With r2SCAN, we obtain for Mo-site vanadium in Cl<sub>6</sub>MoNa<sub>3</sub> [#163] (substitution level 1/4) a net spin magnetic moment per cell of 11 μ_B and a largest atomic spin magnetic moment of 2.292 μ_B.

Calculations on AsCa<sub>3</sub>Hg<sub>2</sub>P<sub>3</sub> [#8] with r2SCAN yield a V/N of 23 A^3/atom.

Calculations on Sc3GeTe2 [Fddd] with LDA yield a density of states N(E) averaged over approximately E<sub>F</sub> ± 0.4 eV of 0.441 states/eV per atom.

With BEEF-vdW, we obtain for a N<sub>O</sub> center (site 4 of 4) in MgO<sub>4</sub>Ti<sub>2</sub> [#160] (substitution level 1/16) a density of states N(E) averaged over approximately E<sub>F</sub> ± 0.4 eV of 0.460 states/eV per atom.

Calculations on In<sub>2</sub>PdPt<sub>2</sub>SnY<sub>3</sub> [#38] with r2SCAN yield a unit-cell parameter a of 3.806 Å, a unit cell dimension b of 13.26 Å, a lattice constant c of 7.710 Å, a ρ of 9.486 g/cm³, a mean NN distance of 2.861 Å and a closest atom–atom distance of 2.733 Å.

With MACE-MPA-0 (machine-learned potential), we obtain for a V<sub>Ba</sub><sup>×</sup> center (site 2 of 2) in Ba<sub>3</sub>Nb<sub>2</sub>O<sub>9</sub>Y [#164] (30-atom cell, μ<sub>i</sub> = μ<sub>i</sub>(pure element)) an energy of formation of 3.0 eV.

With r²SCAN+rVV10, we obtain for Zr substituting for Ti in Ti2Co3Si [P63/mmc] (1 in 12) (remark: doubtful: it includes the strain energy of another functional's geometry) an energy of substitution of 0.1 eV.

With r²SCAN+rVV10, we obtain for a Pb<sub>Zn</sub> center in kesterite Cu<sub>2</sub>GeS<sub>4</sub>Zn [#82] (substitution level 1/5) an energy of substitution of 2.0 eV.

With HSE06, we obtain for the (100) surface of HfSi2C3 [Imm2] (8.0 Å film) a CBM depth below vacuum of 3.2 eV.

With LDA, we obtain for a V<sub>In</sub><sup>×</sup> center (site 2 of 2) in GaIn<sub>2</sub>N<sub>8</sub>Sc<sub>5</sub> [#8] (32-atom simulation cell) (remark: doubtful: the moment doesn't fit the electron count, so bands are partly filled on this k-mesh) a calculated maximum gap around the Fermi energy of 1.221 eV and a calculated HOMO-LUMO gap of 0.000 eV.

With MEAM (force field), we obtain for the (11-20) surface of Ni3Cu [R-3m] (3.7 Å film) a γ<sub>surf</sub> of 1.8 J/m².

With r2SCAN, we obtain for a Se<sub>N</sub> center in MoNTa [#129] (substitution level 1/8) a unit-cell parameter a of 3.131 Å, a lattice constant c of 7.955 Å, a ⟨d⟩ from the doped site to its 6 NNs of 2.453 Å and a per-atom volume change ΔV/V<sub>0</sub> of 5.410 %.

With DSH, we obtain for an Al<sub>Be</sub> center in BeNaP [#187] (12.5% Al-doped) (remark: doubtful: the cells may be in different spin or electronic states, so their differences needn't come from the stated change) a calculated maximum gap around the Fermi energy of 0.967 eV.

With vdW-DF3-opt1, we obtain for a neutral Cu interstitial in Cd3ZnTe4 [Pmc21] (32-atom cell) a calculated maximum gap around the Fermi energy of 0.477 eV and a calculated HOMO-LUMO gap of 0.000 eV.

With r2SCAN, we obtain for PtS<sub>3</sub>SeTe [#2] (remark: doubtful: the gap is so narrow that the bands may be inverted) an average electron effective mass of 0.36 m_e.

With PBEsol, we obtain for Mg3CdGe2 [Pn-3m] an energy relative to the composition-weighted average of Mg<sub>2</sub>Ge and Cd<sub>2</sub>Ge in their Fm-3m forms of -7.307 meV/atom.

Calculations on HfN<sub>2</sub>Zr [#150] with PET-OMat-S (machine-learned potential) yield a ΔE<sub>f</sub> of -1.6 eV atom⁻¹.

Calculations on Cl<sub>5</sub>Fr<sub>4</sub>IK<sub>2</sub> [#164] with PET-MAD-S 1.6 (machine-learned potential) yield a compression modulus of 14 GPa.

With PBEsol, we obtain for the (110) surface of Ba2CdAsBi [Cmc21] (9.1 Å film) a γ<sub>surf</sub> of 0.7 J/m².

Calculations on Cd substituting for Bi (site 2 of 2) in GeBi4Te7 [P-3m1] (1 in 12) with HSE06 (remark: doubtful: it includes the strain energy of another functional's geometry) yield an energy of substitution of 0.4 eV.

With mBEEF, we obtain for the (001) facet of Ga<sub>2</sub>La<sub>5</sub> [#15] (film thickness 13.0 Å) (remark: doubtful: it includes the strain energy of another functional's geometry) a γ<sub>surf</sub> of 0.9 J/m².

Calculations on the (10-11) facet of Ge<sub>4</sub>NiPd<sub>2</sub> [#166] (film thickness 9.9 Å) with r²SCAN+rVV10 (remark: doubtful: it includes the strain energy of another functional's geometry) yield a γ<sub>surf</sub> of 1.1 J/m².

Calculations on a S<sub>i</sub><sup>×</sup> center in S<sub>6</sub>SeZn<sub>7</sub> [#8] (28-atom cell, μ<sub>i</sub> = μ<sub>i</sub>(pure element)) with optB88-vdW (remark: doubtful: it includes the strain energy of another functional's geometry) yield an energy of formation of 2.4 eV.

With SevenNet-l3i5 (machine-learned potential), we obtain for a V<sub>Mg</sub><sup>×</sup> center (site 2 of 2) in CdMg<sub>2</sub>O<sub>3</sub> [#9] (36-atom cell, μ<sub>i</sub> = μ<sub>i</sub>(pure element)) an energy of formation of 7.6 eV.

Calculations on a neutral P vacancy (site 1 of 2) in Rb2P3 [Fmmm] (30-atom cell, P-rich) with SevenNet-l3i5+D3(BJ) (machine-learned potential) yield an energy of formation of -0.1 eV.

With PBEsol, we obtain for AuBi [#194] a ΔE<sub>f</sub> of -0.1 eV atom⁻¹.

With BEEF-vdW, we obtain for a Cd<sub>Sn</sub> center in Ca<sub>3</sub>Ir<sub>4</sub>Sn<sub>4</sub> [#121] (substitution level 1/12) a density of states N(E) averaged over approximately E<sub>F</sub> ± 0.4 eV of 0.493 states/eV per atom.

Calculations on a V<sub>Si</sub><sup>×</sup> center in O<sub>8</sub>Si<sub>2</sub>SnZn<sub>2</sub> [#12] (26-atom simulation cell) with HSE06 yield a net spin magnetic moment per cell of 4 μ_B and a largest atomic spin magnetic moment of 0.851 μ_B.

Calculations on the (101) facet of InRu<sub>2</sub>Y<sub>3</sub> [#123] (film thickness 9.8 Å) with EV93 yield a density of states N(E) averaged over approximately E<sub>F</sub> ± 0.2 eV of 0.605 states/eV per atom.

Calculations on In substituting for Sn in SrCaNi4Sn2 [P-6m2] (1 in 8) with PBEsol yield a density of states N(E) averaged over approximately E<sub>F</sub> ± 0.4 eV of 0.661 states/eV per atom.

Calculations on Ti substituting for Ca in CaCu4In [F-43m] (1 in 4) with HSE06 yield a density of states N(E) averaged over approximately E<sub>F</sub> ± 0.4 eV of 0.294 states/eV per atom.

With r2SCAN, we obtain for a (110)-oriented film of GaNiSc<sub>2</sub> (≈9-Å-thick layer with the outermost Ni substituted by Co, indices in the ordered crystal's lattice basis) a calculated E<sub>g</sub> of 0.0 eV.